Computed values

* Sn1 Te8 Ti1 Zr2 [P2/m, No. 10], 2D sheet, 2L: TM work function 5.16 eV
* Hf1 Pd2 Pt1, film with its surfaces parallel to the (100) planes, approximately 10 Å in thickness, {110}-oriented with respect to the parent tetragonal axes: DFT-LDA work function 4.40 eV
* Al3 Ga1 N3 Sb1, neutral antimony vacancy defect in a sheet, periodic cell with 32 atoms: DFT-LDA (remark: doubtful) work function 4.65 eV
* In3 Se4 [R-3m, No. 166], 2D sheet, 2L: r2SCAN+D3(BJ)-ATM+SOC (remark: doubtful) work function 5.09 eV
* tetragonal antiperovskite Li2HOCl, 2D sheet, 3L: DFT-LDA (remark: doubtful) work function 8.66 eV
* Fe1 Ga3 Mg2 [P6_3/mmc, No. 194], (10-10) facet, 9.0 Å thick layer: HSE03 (remark: doubtful) work function 3.85 eV
* VMo [Pm-3m], (110) surface, 10.7 Å film: GGA-PBEsol work function 4.67 eV
* Nb1 S5 Te1 W2 [Cm, No. 8], 2D sheet, 2L: r2SCAN meta-GGA (remark: doubtful) work function 5.35 eV
* Cu1 Te1 Y2, film with its surfaces parallel to the (010) planes, film thickness ~11 Å, plane indexed on the ordered lattice, S replacing the outermost Te atoms: HSE06 hybrid DFT work function 2.68 eV
* Ba1 Pd2 Sb1 Sn1 [P2_1/m, No. 11], (010) facet, 4.7 Å thick layer: HISS work function 3.76 eV
* F2 Tl1 V1 [R-3m, No. 166], (11-20) facet, 9.8 Å thick layer: GGA-PBEsol work function 3.22 eV
* NbIr8 [I4/mmm], (110) surface, 11.6 Å film: DFT-LDA work function 5.61 eV
* Nb2W2Mo3 [C2/m], (100) surface, 5.0 Å film: r2SCAN meta-GGA work function 4.02 eV
* Ir3 W1 [Pmmn, No. 59], (001) facet, 9.6 Å thick layer: GGA-PBEsol work function 5.37 eV
* As1 Sb1 Sc2 [R-3m, No. 166], (11-20) facet, 7.9 Å thick layer: GGA-PBEsol work function 4.20 eV
* dihafnium silicide, film with its surfaces parallel to the (100) planes, around 10 Å in thickness: vdW-DF3-opt2 work function 3.34 eV
* As1 Ca1 Cu1 [P-62m, No. 189], (10-10) facet, 11.7 Å thick layer: GGA-PBEsol work function 2.48 eV
* Ir1 Nb1 Ti1 V1 [F-43m, No. 216], (110) facet, 8.7 Å thick layer: SOGGA work function 4.45 eV
* Ge4 Mo2 Si2 W1 [Fmm2, No. 42], (110) facet, 8.0 Å thick layer: GGA-PBEsol work function 4.74 eV
* Co1 Nb2 Ni3 [P6_3/mmc, No. 194], (10-10) facet, 12.3 Å thick layer: r2SCAN meta-GGA (remark: doubtful) work function 4.29 eV
* La2 Ni2 Zn1 [Immm, No. 71], (100) facet, 4.3 Å thick layer: GGA-PBEsol work function 2.93 eV
* Mo1 Nb2 W1 [F-43m, No. 216], (110) facet, 4.5 Å thick layer: MGGAC (remark: doubtful) work function 4.53 eV
* Ge2 Ni2 Pd1 [Pm, No. 6], (010) facet, 9.2 Å thick layer: BLYP work function 4.25 eV
* Ba1 Cu4 P2 [C2/m, No. 12], (110) facet, 3.8 Å thick layer: r2SCAN+SOC work function 3.83 eV